DFT results

amorphous SiO₂ with 4.1×10¹⁴ OH/cm², reaction O-H* + Si3H8 → O-SiH(SiH3)2* + H2, 1.45 nm² cell, gas at 10 Pa
functional: transition-state theory on optB88-vdW//r²SCAN+rVV10
remark: not checked against measurements; one patch of a glass that a learned potential made; the slab has a lower form
log10 of the rate constant of desorption of the gaseous product in s⁻¹ (250 °C): 12.3

β-Si3N4(0001) with 6.0 OH and 6.0 NH per nm², carrying the product of O-H* + MoCl5 → O-MoCl4* + HCl, reaction MoCl4* + H2 → MoHCl3* + HCl, 1.50 nm² cell, gas at 10 Pa
functional: transition-state theory on r²SCAN+rVV10
remark: not checked against measurements; the precursor's own reaction is doubtful; the slab has a lower form
log10 of the rate constant of desorption of the gaseous product in s⁻¹ (250 °C): 12.2
log10 of the reaction probability per collision (250 °C): -12.6